Computed values

amorphous SiO2 with 4.1 OH/nm², reaction O-[C3H9Si]* + Si(OH)(OtBu)3 → O-Si(OtBu)3* + [C3H9Si]OH (Si(OH)(OtBu)3 = tris(tert-butoxy)(hydroxy)silane) at a full inhibitor layer of (dimethylamino)trimethylsilane (bound by SiMe3(NMe2) + H* → SiC3H9* + C2H7N; 2.8 per nm²), in-plane cell area 1.45 nm², pressure of the gas 10 Pa by transition-state theory on HSE06-D3(BJ)//r2SCAN+rVV10 (remark: not checked against measurements; from a constrained structure, not a true saddle; one patch of a glass that a learned potential made; the final products' energy is unknown; the slab has a lower form; with estimated vibrations) => log10 of the net rate per site in s⁻¹ at 150 °C, ignoring competing reactions -40.5, log10 of the net rate per site in s⁻¹ at 250 °C, ignoring competing reactions -33.4, log10 of the net rate per site in s⁻¹ at 350 °C, ignoring competing reactions -28.5
(2×2)-O/Ru(0001) with 1/4 ML of O at hcp sites, MoCl5 adsorbed on a full inhibitor layer of (dimethylamino)trimethylsilane (bound by SiMe3(NMe2) → SiC3H9* + C2H6N*; 1.1 per nm²), in-plane cell area 1.76 nm², pressure of the gas 10 Pa by transition-state theory on r2SCAN+rVV10 (remark: not checked against measurements; the inhibitors move aside, over an unknown barrier; with estimated vibrations) => log10 θ_mol,eq (fractional, non-reactive) at 400 °C 0.0
clean TiN(100), reaction [C7H8N]* + MoO2Cl2 → Cl* + [C7H8N]MoO2Cl at a full inhibitor layer of p-toluidine (bound by toluidine → C7H8N* + ½ H2; 5.6 per nm²), less one molecule per cell,, in-plane cell area 1.78 nm², pressure of the gas 10 Pa by transition-state theory on optB88-vdW//r2SCAN+rVV10 (remark: not checked against measurements; from a constrained structure, not a true saddle; in the adsorbed product the ligand only bridges to the surface; the top may be a constrained point on the way into the layer; with estimated vibrations) => log10 of the net rate per site in s⁻¹ at 250 °C, ignoring competing reactions -15.9, log10 of the net rate per site in s⁻¹ at 400 °C, ignoring competing reactions -12.7, log10 of the net rate per site in s⁻¹ at 550 °C, ignoring competing reactions -10.7
amorphous HfO2 with 6.7 OH per nm², reaction O-[C8H11O2Si]* + HfCp(NMe2)3 → O-Hf(C5H5)(NMe2)2* + [C8H11O2Si]NMe2* (HfCp(NMe2)3 = (cyclopentadienyl)tris(dimethylamido)hafnium) at a full inhibitor layer of trimethoxy(phenyl)silane (bound by SiPh(OMe)3 + H* → SiC8H11O2* + CH4O; 2.5 per nm²), less one molecule per cell,, 1.19 nm² cell by optB88-vdW//r2SCAN+rVV10 (remark: not checked against measurements; a spectator ligand has slipped on or left its metal; one patch of a glass that a learned potential made; other bonds change too; the reference layer relaxed to a lower form) => reaction energy to the adsorbed products, relative to the separated reactants 0.41 eV
pristine W(110), reaction [C4H9S]* + AlCl3 → Cl* + [C4H9S]AlCl2* at a full inhibitor layer of butanethiol (bound by BuSH → C4H9S* + ½ H2; 6.1 per nm²), in-plane cell area 1.48 nm², pressure of the gas 10 Pa by transition-state theory on r2SCAN+rVV10 (remark: not checked against measurements; from a constrained structure, not a true saddle; the top may be a constrained point on the way into the layer; with estimated vibrations) => log10 of the attempt frequency for reaction from the adsorbed state in s⁻¹ at 250 °C 12.8, log10 of the rate constant from the adsorbed state in s⁻¹ at 250 °C -15.3
pristine Cu(111), reaction C4H9S* + H2 → Et2S + H* at a full inhibitor layer of diethyl sulfide (bound by Et2S → C4H9S* + ½ H2; 2.7 per nm²), 1.48 nm² supercell by optB88-vdW//r2SCAN+rVV10 (remark: r2SCAN+rVV10 missed its lab check on layers' densities and losses) => apparent barrier (transition state vs. separated reactants) 0.75 eV, largest local barrier along the path, from an on-path minimum 0.72 eV, reaction energy to the adsorbed products, relative to the separated reactants -0.87 eV